Calculated properties

| Crystal | Symmetry | Method | Result |
|---|---|---|---|
| Nb<sub>5</sub>CrMn<sub>4</sub> | P4/mmm, #123 | MS0 | net spin moment 0.01 μ_B/atom |
| Cr<sub>7</sub>Ge | I4/mmm, #139 | PET-OMat-S (machine-learned potential) | bulk modulus K 138 GPa |
| SrCaAg<sub>2</sub>O<sub>4</sub> | C2/m, #12 | r2SCAN meta-GGA | average electron effective mass 0.38 m0 |
| MoCo<sub>2</sub>Ni | I4/mmm, #139 | DFT (PBEsol) | DOS within ~0.2 eV of E<sub>F</sub> 1.214 states/eV per atom; average band velocity magnitude at E<sub>F</sub> 2.220 10⁵ m/s |